DFT results

At the GGA-PBEsol level, SnCu2Te3 (Imm2, #44) (+1.6% biaxial strain in the (001) plane, other dimensions held) shows a density of states within about 0.2 eV of the Fermi energy of 0.168 states/eV per atom, a strain energy Es of 5.112 meV/atom and an average in-plane normal stress (+ tensile, − compressive) of 1.749 GPa.

At the HSEsol level, YNiB2 (Amm2) (+0.75% uniaxial strain along [100]) shows a density of states within about 0.2 eV of the Fermi energy of 0.357 states/eV per atom, a Fermi velocity averaged over the Fermi surface of 3.942 10⁵ m/s, a strain energy Es of 0.457 meV/atom and a stress along the uniaxial loading direction (positive for tension) of 1.393 GPa.

According to HSE12s, V3ZrP2 (I4mm, #107) has a density of states within about 0.2 eV of the Fermi energy of 0.479 states/eV per atom.

At the GGA-PBEsol level, L10 CuAu (P4/mmm, #123) (+1% uniaxial strain along [100]) shows a density of states within about 0.2 eV of the Fermi energy of 0.285 states/eV per atom, a Fermi velocity averaged over the Fermi surface of 9.542 10⁵ m/s and a stress along the uniaxial loading direction (positive for tension) of 1.092 GPa.

According to GGA-PBEsol, AuIrTi4 (P4/mmm, #123) has a density of states within about 0.2 eV of the Fermi energy of 0.499 states/eV per atom, a Voigt–Reuss–Hill shear modulus of 73.22 GPa, an E_Hill of 191.8 GPa, an elastic stiffness coefficient c11 of 276.4 GPa, an elastic stiffness coefficient c12 of 106.0 GPa and an elastic stiffness coefficient c13 of 143.6 GPa.

According to r²SCAN+D3(BJ), WNb (Cmmm, #65) has a density of states within about 0.2 eV of the Fermi energy of 0.646 states/eV per atom, a Fermi velocity averaged over the Fermi surface of 7.337 10⁵ m/s, an unscreened plasma energy averaged over polarisation directions of 8.165 eV and a directionally averaged resistivity–mean free path product of 6.805 10⁻¹⁶ Ω m².

At the GGA-PBEsol level, Al2Ga2AsSb3 (P3m1, #156) shows a density of states within about 0.2 eV of the Fermi energy of 0.036 states/eV per atom.

According to r²SCAN+rVV10, NaS2F2 (C2/m) has a density of states within about 0.2 eV of the Fermi energy of 0.075 states/eV per atom.

According to HSE, Pd3Sc2Mg (P4/mmm, #123) (+1.2% uniaxial strain along [110]) (remark: doubtful) has a density of states within about 0.2 eV of the Fermi energy of 0.437 states/eV per atom.

At the HSE level, Al5W (R32, #155) (+3.6% uniaxial strain along [1-100], other dimensions held) shows a density of states within about 0.2 eV of the Fermi energy of 0.242 states/eV per atom, a strain energy Es of 12.14 meV/atom and a stress along the uniaxial loading direction (positive for tension) of 6.538 GPa.

At the GGA-PBEsol level, TiGe (Pnma) shows a density of states within about 0.2 eV of the Fermi energy of 0.301 states/eV per atom.

At the r²SCAN level, AlIn2NAs2 (P3m1, #156) shows a density of states within about 0.2 eV of the Fermi energy of 0.099 states/eV per atom.

According to r²SCAN+SOC, W2AuPd3 (Pmm2) has a density of states within about 0.2 eV of the Fermi energy of 0.511 states/eV per atom.

At the HSEsol level, GaIn2Zr (I4/mmm, #139) shows a density of states within about 0.2 eV of the Fermi energy of 0.252 states/eV per atom and a Fermi velocity averaged over the Fermi surface of 8.537 10⁵ m/s.

According to HISS, AgPd2As (Fm-3m, #225) (on the lattice of Pd2AgSb) has a density of states within about 0.2 eV of the Fermi energy of 0.307 states/eV per atom and a Fermi velocity averaged over the Fermi surface of 8.937 10⁵ m/s.

At the AM05+U+SOC level, BaNd3N (Pm-3m, #221) shows a density of states within about 0.2 eV of the Fermi energy of 0.984 states/eV per atom, a maximum local spin moment of 2.904 μB and a highest atom-resolved orbital moment mL in absolute value of 3.074 μB.

According to LAK, InAuNi2 (P4/mmm, #123) (remark: doubtful: the average over energy may be far from the value at the Fermi level itself, and can even change the other way) has a density of states within about 0.2 eV of the Fermi energy of 0.302 states/eV per atom.

According to HISS+SOC, Ru3Ti (Pm-3m, #221) has a density of states within about 0.2 eV of the Fermi energy of 0.820 states/eV per atom and a Fermi velocity averaged over the Fermi surface of 6.118 10⁵ m/s.

At the SCAN level, BaSrPtSi (R3m) shows a density of states within about 0.2 eV of the Fermi energy of 0.771 states/eV per atom and a Fermi velocity averaged over the Fermi surface of 3.223 10⁵ m/s.

According to HSE, Sr2Ir2InSi (P4mm) has a density of states within about 0.2 eV of the Fermi energy of 0.390 states/eV per atom.

At the r²SCAN+D3(BJ) level, Pt2TiSe6 (P-3m1, #164) (at 6 GPa) shows a density of states within about 0.2 eV of the Fermi energy of 0.240 states/eV per atom.

At the rMS-RPBEl level, AgSr2Ba2 (P4/mmm, #123) (on the lattice of Ba2Sr2Cu) shows a density of states within about 0.2 eV of the Fermi energy of 0.984 states/eV per atom.

At the GGA-PBEsol level, MnCrCaP2 (I-4m2, #119) (-1.5% biaxial strain in the (100) plane) shows a density of states within about 0.2 eV of the Fermi energy of 0.568 states/eV per atom, a spin polarisation of the electronic states near the Fermi level of 1.38 %, a maximum local spin moment of 1.606 μB, a strain energy Es of 3.858 meV/atom and an average in-plane normal stress (+ tensile, − compressive) of -2.931 GPa.

At the r²SCAN+SOC level, CrRu2Ga (Fm-3m) shows a density of states within about 0.2 eV of the Fermi energy of 1.119 states/eV per atom, a maximum local spin moment of 2.052 μB and a highest atom-resolved orbital moment mL in absolute value of 0.030 μB.

At the r²SCAN level, AlB3N3Sb (Cm, #8) shows a density of states within about 0.2 eV of the Fermi energy of 0.095 states/eV per atom.

According to DFT-LDA, InZnCuBa (R3m, #160) has a density of states within about 0.2 eV of the Fermi energy of 0.695 states/eV per atom and a Fermi velocity averaged over the Fermi surface of 4.298 10⁵ m/s.

According to HSE, ScCu4Al (F-43m) has a density of states within about 0.2 eV of the Fermi energy of 0.101 states/eV per atom, a Voigt–Reuss–Hill shear modulus of 62.60 GPa, an E_Hill of 159.5 GPa, an elastic stiffness coefficient c11 of 183.8 GPa, an elastic stiffness coefficient c12 of 84.81 GPa and an elastic stiffness coefficient c44 of 73.24 GPa.

According to SCAN, NiNbHf (Ima2, #46) has a density of states within about 0.2 eV of the Fermi energy of 0.997 states/eV per atom.

At the DFT-LDA level, PdV3 (Cmmm, #65) shows a density of states within about 0.2 eV of the Fermi energy of 1.112 states/eV per atom and a Fermi velocity averaged over the Fermi surface of 2.924 10⁵ m/s.

At the DFT-LDA level, AlNi2V (Fm-3m, #225) shows a density of states within about 0.2 eV of the Fermi energy of 0.965 states/eV per atom and a Fermi velocity averaged over the Fermi surface of 2.306 10⁵ m/s.

According to HISS, NbTa2B4 (Immm, #71) (on the lattice of Ta2VB4) has a density of states within about 0.2 eV of the Fermi energy of 0.207 states/eV per atom.

At the SCAN level, CoSi2Al6 (P-62m, #189) (on the lattice of CoGa2Al6) shows a density of states within about 0.2 eV of the Fermi energy of 0.338 states/eV per atom.